Simulation summary

[DFT-HSE06] wurtzite AlN (space group P63mc), Zr on Al's site, charge -1, spin 1, about C3v symmetry, nucleus: Al with 4 N at 1.85 to 1.92 Å, 3.35 Å from the atom with the most spin, mean of 3 alike: quadrupole coupling eQVzz/h of ²⁷Al = -4.81 MHz, field-gradient asymmetry η = 0.61, net spin on the atom (in its Voronoi cell) = 0.013 electrons, net s spin on the atom (in its PAW sphere) = 0.001 electrons, net p spin on the atom (in its PAW sphere) = 0.003 electrons, net d spin on the atom (in its PAW sphere) = 0.002 electrons
[PBEsol on HSE06 geometries] corundum (aluminum(III) oxide), Al-site Pt (Pt_Al), charge +2, spin 1/2, about C1 symmetry, nucleus: Al with 6 O at 1.84 to 1.97 Å, 3.35 Å from the atom with the most spin: quadrupole coupling eQVzz/h of ²⁷Al = -1.66 MHz, net spin on the atom (in its Voronoi cell) = -0.001 electrons